First-principles data

PBEsol (partly with r2SCAN force constants) + T-matrix and Boltzmann transport run on alpha-Ga2O3, Zn_Ga defect, q = +1, S = 2/2, n_def = 1×10²⁰ cm⁻³, without phonon–carrier scattering, orientational average (remark: the same calculation in r2SCAN missed its lab check on dopants that give free carriers; the defect's scattering is probably a little low; leaves out scattering by the defect's spin or reorientation; the change in the bonds probably reaches beyond the atoms calculated; sensitive to a small gap between the defect's levels) finished: κ_ph at T = 200 K = 22.9 W/m-K, κ_ph at T = 400 K = 10.3 W/m-K, κ_ph at T = 600 K = 6.81 W/m-K
r2SCAN run on HfZrO4 in Pc, Al on Zr's site next to Ti on Hf's site, polar orthorhombic phase, Hf and Zr in alternate (001) planes, charge -1, atom: Ti with 7 O at 1.89 to 2.62 Å, part of the defect finished: net Bader charge on Ti in the ground state = 2.31 e
PBEsol on HSE06 geometries run on wurtzite GaN in #186, nearest-neighbor Li_i–Fe_Ga pair, charge +1, spin 5/2, about Cs symmetry, nucleus: Li with 3 N at 1.93 to 1.94 Å and 6 Ga at 2.31 to 2.40 Å, part of the defect, 3.92 Å from the atom with the most spin finished: ⁷Li Fermi contact coupling A_iso = 1.65 MHz, axial component b of the ⁷Li hyperfine tensor (A∥ = A_iso + 2b) = 0.64 MHz, e²qQ/h for ⁷Li = -0.17 MHz, net unpaired spin inside the atomic Voronoi polyhedron = 0.015 electrons
HSE06 on r2SCAN geometries run on amorphous GaZnO_x (Ga/Zn = 1/1), O atom (bonded to 2 Ga and 1 Zn; 3.64 Å from the defect) at an O vacancy (charge 0; the missing O was bonded to 2 Ga and 1 Zn; nearest metals Ga at 1.5 Å, Ga at 1.6 Å, Zn at 2.3 Å, Zn at 3.3 Å and Ga at 3.6 Å) (remark: such values missed their lab check; a learned potential made the glass) finished: NQCC C_Q for ¹⁷O = -5.03 MHz
DD-r2SCAN run on wurtzite AlN, Tc_Al defect, total magnetization (μB): 1 for q = +1, 0 for q = 0 (remark: from an extrapolated curve; such barriers missed their lab check, and real ones can be far lower) finished: classical barrier for hole capture at charge state 0 (configuration-coordinate diagram) = 2.47 eV
DD-RSH-CAM run on cubic Dy2O3 in #206, Ni_i defect finished: minimum Ni–O interatomic distance in charge state +4 = 2.00 angstrom, minimum Ni–O interatomic distance in charge state +2 = 2.14 angstrom, minimum Ni–O interatomic distance in charge state +1 = 1.91 angstrom, minimum Ni–O interatomic distance in charge state 0 = 1.81 angstrom
r2SCAN+rVV10 run on α-cristobalite SiO2(101) with 4.9 single silanols per nm², gain peak (mostly the antisymmetric deformation of CH3 bonded to C) in the infrared difference spectrum (after less before, reacting groups only, field normal to the surface, 20 cm-1 line width) of the step O-SiMe3* + ZnEt2 → O-ZnEt* + SiMe3Et (earlier: SiMe3(NMe2) binds at O-H and loses NMe2 as HNMe2), 1.6 nm² cell (remark: such values missed their lab check in r2SCAN+rVV10; the product may have lower forms) finished: harmonic frequency = 1504 cm-1
RPBE on r2SCAN geometries run on hexagonal ZrB2 in #191, vacancy-assisted Re migration, on the Zr sublattice, in a pair with one Zr vacancy (remark: the same calculation in r2SCAN missed its lab check; may not be converged with the cell's size) finished: activation energy for diffusion with a frozen-in vacancy concentration = 4.86 eV
r2SCAN run on an NbOI2-type monolayer of NbOI2, at +2% strain along the halogen-bridged axis with the other axis held, in a form with no polar shift, on the polar form's lattice (remark: not checked against measurements) finished: total energy with respect to the polar structure = 43.66 meV per 8-atom cell
ωB97M-V//r2SCAN+rVV10 run on chlorinated monoclinic HfO2(-111), with 9.2 Cl per nm², reaction Hf* + Cl* + CH3COOH(g) → Hf(CH3COO)* + HCl(g) at a top Hf atom (originally bonded to 4 O and 3 Cl), 1.31 nm² cell (remark: not checked against measurements; includes the strain of a crowded layer; may include a rearrangement of the surface) finished: ligand uptake energy (negative = exothermic) = -0.97 eV
PBEsol run on t-phase ZrO2 (P42/nmc) with 6.25% Ba (cation-site basis) and 3.12% compensating O vacancies (O-site basis), ε_xx = ε_yy = 0% referred to the polar phase's (001) plane, this phase's own lowest-energy orientation, one SQS realization, Zr30Ba2O62 (remark: the same calculation in r2SCAN+rVV10 missed its lab check; the tetragonal cell is distorted, and is tetragonal only on average) finished: relative energy with respect to the ferroelectric Pca2_1 film = 25.5 meV per formula unit
r2SCAN+rVV10 run on antipolar orthorhombic (Pbca) ZrO2 with Gd on 12.5% of the cation sites and compensating vacancies on 3.12% of the O sites, clamped to the polar phase's (111) plane at +2% biaxial strain, in its own lowest orientation, one quasi-random Zr28Gd4O62 cell (remark: not checked against measurements) finished: shortest edge length of the pseudo-cubic unit cell = 5.139 angstrom, middle pseudocubic lattice parameter = 5.198 angstrom, longest cell edge in the pseudocubic setting = 5.304 angstrom